With LAK on r2SCAN geometries, we obtain for an In atom (neighbours O at 2.07, 2.09, 2.09 and 2.10 Å; nearest metal Ga at 3.17 Å; 2.27 Å from the defect) at an O vacancy (charge +1; the missing O was bonded to 2 In and 1 Ga; nearest metals Ga at 2.0 Å, In at 2.3 Å, In at 2.6 Å, Zn at 2.8 Å and In at 3.1 Å) in amorphous InGaZnO4 cooled from the melt at 270 K/ps (remark: a learned potential made the glass; this form is never the stable one in HSE06) a s contribution to the local spin moment in the PAW sphere of 0.032 electrons, a p-electron spin moment of the atom within its PAW sphere of 0.037 electrons and a d spin density integrated over the atom's PAW sphere of 0.008 electrons.